DFT results

crystal	symmetry	system	method	result
Ti2IrPtCu2Al2	P-4m2	neutral Cu monovacancy (site 1 of 2), supercell of 32 atoms	HSE06	average DOS within approximately ±0.4 eV of the Fermi level 0.467 states/eV per atom
Sr2AuIn7	P4mm	neutral In-on-Sr antisite (next to 4 Au and 12 In), supercell of 30 atoms	PBEsol	average DOS within approximately ±0.4 eV of the Fermi level 0.337 states/eV per atom
Hf3Ta4NbC8	Cm	O-for-C substitution (site 2 of 8), 1 in every 24 substituted	HSE12	average DOS within approximately ±0.4 eV of the Fermi level 0.208 states/eV per atom
USbBi	P4/nmm	Pb-for-Sb substitution, 1 in every 8 substituted	BEEF-vdW	average DOS within approximately ±0.4 eV of the Fermi level 1.960 states/eV per atom; M_tot per cell 0.048 μ_B; maximum local spin moment 2.298 μ_B